First-principles data

Formula  Symmetry  System  Theory  Remark  Result
β-Ga2O3  C2/m  interstitial Si, charge +4, no free-carrier scattering, 1e20 defects/cm³, averaged over directions  HSE06 (partly with r²SCAN force constants) + T-matrix and Boltzmann transport  the same calculation in r2SCAN missed its lab check on dopants that give free carriers; the defect's scattering is probably a little low; rough, as a distortion around the defect is nearly unstable  lattice thermal conductivity at 300 K (with only the defect's force-constant change, as if it had no mass) 8.29 W/(m K)
(111) face of TiN with a full O adlayer, one-third H-capped, occupying the positions of the missing next N layer  -  Ta atom (bonded to H and 5 Cl) of intact adsorbed TaCl5, coverage 1.08 per nm²  PBEsol ΔSCF on r²SCAN+rVV10 geometries  its lab check passed, but had no case like this; an idealized termination; its calibration, in a metal, may not carry over; a bond of the surface opens; less sure for a transition metal in a compound  core-level Ta 4f7/2 binding energy (from the Fermi level, calibrated to one measured line) 24.91 eV
amorphous indium-zinc oxide (5:1 In:Zn)  -  In atom (bonded to 5 O; 3.64 Å from the defect) at interstitial H (charge -1; as a hydroxyl; nearest metals Zn at 2.4 Å, In at 2.6 Å, In at 2.6 Å, In at 2.7 Å and In at 2.9 Å)  r2SCAN  such values missed their lab check, which had only other elements; a learned potential made the glass; metals trap two of the electrons, and in HSE06 such forms are almost never as stable as charge +1; includes a lasting rearrangement of the glass  quadrupole coupling C_Q of ¹¹⁵In 124 MHz; field-gradient asymmetry η 0.66
water-solvated [Hg(NO₃)₂(H₂O)₄] complex  -  distorted octahedral, singlet, ligand bound by 2 O; ligand, in any protonation state: nitrate  ωB97M-V/SMD//B3LYP-D4 with no outer waters  -  Wiberg bond order from Hg to the ligand's O 0.10; lowest Wiberg bond order from Hg to water 0.12; highest Wiberg bond order from Hg to water 0.14
amorphous solid W₆₀Si₁₅C₂₅  -  melt-quenched  PBEsol  a learned potential made the glass  typical distance from Si to the nearest Si 2.62 Å; typical distance from Si to the nearest C 2.81 Å; typical distance from Si to the nearest W 2.48 Å; typical distance from C to the nearest C 2.86 Å; typical distance from C to the nearest W 2.07 Å; typical distance from W to the nearest W 2.70 Å
MoCl₄* dissociation to MoCl₃* + Cl* on C₂H₅/Mo(110) with 3.6 C₂H₅ species/nm²  -  1.12 nm² cell  harmonic transition-state theory on optB88-vdW//rev-vdW-DF2  the same calculation in rev-vdW-DF2 missed its lab check on clean surfaces' barriers; it may split as it lands; may be too fast, as any rise to the separated fragments isn't counted; further bonds break past the saddle  log10 of the forward rate constant in s⁻¹ (200 °C) 12.1; log10 of the forward rate constant in s⁻¹ (300 °C) 12.3; log10 of the forward rate constant in s⁻¹ (400 °C) 12.4
ferroelectric LiNbO3  R3c  Re on Li's site  r²SCAN with HSE06 band edges  spin-orbit coupling matters here, and is left out; less sure for a partly filled d or f shell; a charge may not be stable; the host's gap is unsure  transition level above valence band (+4/+3) 2.53 eV; transition level below conduction band (+4/+3) 2.50 eV
freestanding HfO₂ membrane with (111) faces and 6 cation layers, derived from the monoclinic P21/c polymorph  -  bare, doped with 2 La for Hf and 1 O vacancy per 49 Å² cell, dopants in the middle layers  LDA on r²SCAN+rVV10 geometries  not checked against measurements  solution energy (taking up hexagonal La2O3 and giving off monoclinic HfO2) 0.860 eV per La; magnitude of the change on doping in the vacuum-level step 0.12 eV
V_O near the interface of amorphous Al₂O₃ deposited on monolayer MoS₂  -  3.7 Å into the amorphous Al2O3 from interface 1, at a site bonded to 3 Al, Fermi level at the VBM of monolayer MoS2, against O2 molecules  HISS  one site in one model; not converged with the cell's size; not checked against measurements  formation energy (charge +1) 4.35 eV
bare rutile TiO2(110)  -  surface Ti atom (bonded to 5 O, and to Si of the adsorbate; 1.2 Å below the adsorbate-free surface's top heavy atom) beside the adsorbed product of the step Si2Cl6 → SiCl3* + SiCl3* (SiCl3 = trichlorosilyl), coverage 0.87 per nm²  r²SCAN ΔSCF on r²SCAN+rVV10 geometries  its lab check passed, but had no case like this; its calibration, in a metal, may not carry over; the product may have lower forms; less sure for a transition metal in a compound  core-level Ti 2p3/2 binding energy (from the vacuum level of the adsorbate-free surface, calibrated to one measured line) 463.26 eV
reaction Cu(P(CH3)3)(Cp)* → Cu(Cp)* + P(CH3)3* on Al-terminated θ-CuAl2(001) precovered with 6.6 CH3 per nm²  -  1.83 nm² cell  RPBE//rev-vdW-DF2  the surface itself rearranges; the layer rearranges into a higher form than its reference, and a lower one may exist  energy of the transition state relative to the gas-phase reactant 2.79 eV
aqueous-phase water attack that cleaves the Si-C bond of a low-k carbon-doped oxide model (the Si(OH)₃-CH₃ cluster)  -  1 further explicit water, in pure water, direct path with no adduct  ωB97M-V/SMD//B3LYP-D4  this method missed its lab check  Gibbs energy of the reactant complex relative to the separated reactants (25 °C) 13.7 kJ/mol; Gibbs energy of the transition state relative to the separated reactants (Si-O forms, Si-C breaks and H transfer, 25 °C) 206.4 kJ/mol; Gibbs energy of the product complex relative to the separated reactants (25 °C) -72.6 kJ/mol